compound & symmetry & case & method & remark & result \\
\hline
amorphous Ga-Zn oxide (Ga:Zn = 1:2) & - & Zn atom (neighbours O at 1.90, 1.97, 2.03 and 2.08 Å; nearest metal Zn at 2.99 Å; 3.94 Å from the defect) at interstitial H (charge 0; as H on metal; nearest metals Zn at 1.7 Å, Zn at 1.8 Å, Zn at 1.9 Å, Zn at 2.8 Å and Zn at 3.5 Å) & HSE06 on r2SCAN geometries & a learned potential made the glass; the structure isn't a minimum in HSE06; the isotropic part lacks core polarization; this form is never the stable one in HSE06 & A_iso(⁶⁷Zn) -8.1 MHz; principal ⁶⁷Zn HFCC (smallest in magnitude) -5.4 MHz; ⁶⁷Zn hyperfine coupling A_yy (intermediate-magnitude principal value) -9.3 MHz; ⁶⁷Zn hyperfine tensor eigenvalue of greatest magnitude -9.7 MHz \\
monoclinic (P21/c) ZrO2 with uncompensated vacancies on 1.56% of the O sites & - & clamped to the polar phase's (001) plane at -2% biaxial strain, in its own lowest orientation, Zr32O63 cell & DFT (LDA) & not checked against measurements & average low-frequency dielectric constant at constant strain 18.7; static permittivity normal to the film at fixed strain, with its long axis along the film's normal and its twofold axis in the film's plane 15.7; mean optical dielectric constant 5.58; lowest principal clamped static permittivity ε^S 15.5; middle eigenvalue of the static dielectric tensor at fixed strain 19.6; largest principal static relative permittivity ε^S 21.1 \\
the reaction cyclo[C(C(C)(CH3))CCC(C)CHCH]* → CH3C(C)C(CC)CHCHCC* on Ru(0001) & - & - & optB88-vdW//rev-vdW-DF2 & the same calculation in rev-vdW-DF2 missed its lab check & activation energy (E_a) relative to the adsorbed reactant state 0.94 eV \\
clean In2O3(111) slab with the bixbyite structure & - & reaction In* + 3 HCl(g) + CO(g) → In vacancy holding 3 H + InCl3(CO)(g) at a top In atom (originally bonded to 5 O), 1.78 nm² cell & HSE06-D3(BJ)//r2SCAN+rVV10 & not checked against measurements; the last uptake includes an O atom's return to its site & overall reaction energy, normalized per atom removed -1.81 eV \\
(0001) face of β-Si3N4 with 6.0 × 10¹⁴ NH2/cm² and 6.0 × 10¹⁴ NH/cm² & - & recoil ejection of NH from the surface, kick along the outward normal to the group NH as a whole, which has 2 N-Si bonds to the surface and whose N lies 2.35 Å below the highest atom, 1.50 nm² cell at 0 K & PBEsol on r2SCAN geometries & not checked against measurements & E_removal (neutral NH to infinite separation, unrelaxed) 7.71 eV \\
Hf0.5Zr0.5O2 (polar orthorhombic Pca2₁) doped with Fe on 6.25% of the cation sublattice and charge-balanced by vacancies on 1.56% of O sites & - & stress-free, one quasi-random Hf15Zr15Fe2O63 cell, single domain, axis 1 the long one and 3 along the polarization as counted from fluorite & r2SCAN+rVV10 & not checked against measurements & elastic tensor component C11 333 GPa; elastic tensor component C22 377 GPa; elastic tensor component C33 378 GPa; elastic tensor component C23 119 GPa; elastic tensor component C13 92 GPa; elastic tensor component C12 124 GPa \\
amorphous SiO2 with 4.1 OH per 100 Å² of surface & - & tricarbonyl(cycloheptatriene)molybdenum adsorbed on a full inhibitor layer of acetic acid (bound by AcOH + OH* → C2H3O2* + H2O; 3.4 per nm²), 1.45 nm² cell & r2SCAN+rVV10 & one patch of a glass that a learned potential made; the slab has a lower form & minimum interatomic distance between O of the adsorbed molecule and H of the inhibitor layer 2.30 Å; Δz of the precursor's Mo from the undisturbed layer's top heavy atom, positive above it 0.5 Å; q_Bader of the adsorbed molecule 0.00 e \\
an isolated pair of neutral O and Hg atoms & - & lowest electronic state found, relative to the separate atoms & scalar-relativistic CCSD(T) & not checked against measurements & V(r = 1.1 Å) 41.60 eV; V(r = 1.2 Å) 24.62 eV; V(r = 1.3 Å) 14.12 eV; V(r = 1.4 Å) 7.741 eV; V(r = 1.5 Å) 3.962 eV; V(r = 1.6 Å) 1.808 eV \\
isolated neutral P–Xe atom pair & - & lowest electronic state found, relative to the separate atoms & scalar-relativistic LDA & not checked against measurements & V(r = 3.25 Å) -0.045 eV; V(r = 3.5 Å) -0.077 eV; V(r = 3.75 Å) -0.074 eV \\
beta-LiSn & - & r2SCAN structure & hybrid DFT (HSE06) & - & Sharvin conductance per unit area through the (001) plane 0.365 ×10¹⁵ S/m²; Sharvin conductance per unit area through the (100) plane 0.367 ×10¹⁵ S/m²; Sharvin conductance per unit area through the (110) plane 0.386 ×10¹⁵ S/m²; Sharvin conductance per unit area through the (101) plane 0.368 ×10¹⁵ S/m²; Sharvin conductance per unit area through the (111) plane 0.386 ×10¹⁵ S/m² \\
*CH3CH2OH → *CH3CHOH + *H on CO*-precovered Rh(111), 9.9 CO* nm⁻² & - & 1.01 nm² cell & optB88-vdW//rev-vdW-DF2 & the same calculation in rev-vdW-DF2 missed its lab check on clean surfaces' barriers; the barrier may be too high, as the path starts above the reactants' lowest state; the barrier may be too low, as DFT didn't follow the whole path; any barrier to entering the layer is left out & apparent activation energy relative to the gas-phase reactant -0.21 eV \\
gas-phase dissociation GaCpMe2⁺ → GaMe2 + Cp⁺ & - & - & ωB97M-V//ωB97X-D3(BJ) & not checked against measurements & energy change on dissociation at 0 K 3.53 eV \\
amorphous indium gallium zinc oxide with an atomic ratio of In:Ga:Zn = 10:1:1 & - & O atom (bonded to 3 In and 1 Zn; 3.48 Å from the defect) at interstitial H (charge -1; as a hydroxyl; nearest metals In at 2.6 Å, In at 2.6 Å, In at 2.6 Å, In at 2.7 Å and In at 3.4 Å) & LAK on r2SCAN geometries & such values missed their lab check; a learned potential made the glass; it may ionize in a larger cell; metals trap two of the electrons, and in HSE06 such forms are almost never as stable as charge +1 & ¹⁷O quadrupole coupling constant (C_Q) 1.70 MHz \\
amorphous In-Ga-Zn oxide (In:Ga:Zn = 3:1:2) & - & O atom (bonded to 3 In and 1 Zn at 2.07 to 2.30 Å), defect-free, quenched sample 3 & DFT (r2SCAN) & such values missed their lab check; a learned potential made the glass; the sign means little, as η is near 1 & ¹⁷O quadrupole coupling constant (C_Q) -2.33 MHz; EFG tensor asymmetry 0.91 \\
the gas-phase dissociative ionization e⁻ + Rh(NMe2)2 → Rh(NMe2) + NMe2⁺ + 2 e⁻ & - & - & B2GP-PLYP-D3(BJ)//ωB97X-D3(BJ) & not checked against measurements; a ground state's spin is unsure; the ion is taken intact, though it has a lower isomer & reaction threshold energy from thermochemistry at 0 K 11.70 eV \\
the reaction TiF4* + SiI3* → TiF3* + SiFI3* on Si-terminated C54-TiSi2(111) & - & - & harmonic transition-state theory on rev-vdW-DF2 & this method missed its lab check on barriers; DFT didn't follow the whole path; further bonds break past the saddle & 200 °C forward rate constant per site at unit coverages, log10(k/s⁻¹) 2.4; 300 °C forward rate constant per site at unit coverages, log10(k/s⁻¹) 4.0; 400 °C forward rate constant per site at unit coverages, log10(k/s⁻¹) 5.1; lg(k_rev/s⁻¹) at 300 °C, site-normalised, unit coverages 9.7 \\
InMe3 adsorbed on Si(100)-(2×1), with one NH2 and one H on each dimer, and every NH2 on the same side of the row & - & coverage 0.85 per nm², intact & ωB97M-V//r2SCAN+rVV10 & not checked against measurements & binding energy to the surface (negative if bound) -0.97 eV \\
the reaction Mo(acac)2* + H* → Mo(acac)* + Hacac* on Mo(321) & - & Hacac: acetylacetone (enol), acac: acetylacetonate & RPBE//rev-vdW-DF2 & a much lower path may exist; DFT didn't follow the whole path & E_a relative to separately adsorbed reactants 2.08 eV \\
Ti(NMe2)4 adsorbed on bare Co(0001) & - & coverage 0.68 per nm², intact & r2SCAN+rVV10 & - & Bader net charge on the adsorbed molecule or its fragments -0.13 e; ΔΦ -1.49 eV; modulus of the adsorbate's Hirshfeld-projected spin magnetic moment 0.36 Bohr magnetons \\
amorphous HfO2 with 6.7 OH per 100 Å² of surface & - & inhibitor layer of phenylphosphonic acid (bound by PhPO3H2 + OH* → PC6H5O3* + H* + H2O), 1.19 nm² cell, 0.8 molecules per nm² & r2SCAN+rVV10 & one patch of a glass that a learned potential made; the first product reacted further & E_HOMO − E_vac of the slab -6.35 eV; lowest unoccupied level of the slab relative to vacuum -1.93 eV \\
indium gallium zinc oxide & P2/m & vanadium incorporated on the gallium sublattice, with its cations ordered, net spin 1 μB at charge +1 and 2 μB at charge 0 & HISS & such values missed their lab check & structural relaxation energy of the q = +1 state from the atomic positions of the q = 0 state 1.37 eV; Huang–Rhys factor in charge state +1, starting from the geometry of charge state 0 34; effective vibrational energy ħΩ of the charge +1 state along the +1/0 configuration coordinate 36 meV; structural relaxation energy of the q = 0 state from the atomic positions of the q = +1 state 1.42 eV; Huang–Rhys factor in charge state 0, starting from the geometry of charge state +1 39; effective vibrational energy ħΩ of the charge 0 state along the +1/0 configuration coordinate 33 meV \\
gallium monoarsenide & F-43m & germanium on an arsenic site at an antiphase domain boundary lying on (110), after sliding sideways from the ideal structure, charge -1 & HSE06 on r2SCAN geometries (VASP) & not checked against measurements & E_seg at the site nearest the fault plane, negative for binding -0.364 eV \\
As-doped SnO2 (P42/mnm, 4.17% of Sn sites substituted, 1.1×10²¹ cm⁻³) & - & periodic array of neutral dopants, at the undoped r2SCAN lattice, no spin-orbit coupling & TASK on r2SCAN geometries & the same calculation in HSE06 missed its lab check & calculated E_g(doped) − E_g(undoped), taken between host-like band edges -0.403 eV \\
gaseous Ir(cod) & - & name: (1,5-cyclooctadiene)iridium & ωB97X-D3(BJ) & - & shortest Ir–C bond length (central atom to ligand) 2.078 Å; longest center-to-ligand Ir–C distance 2.086 Å \\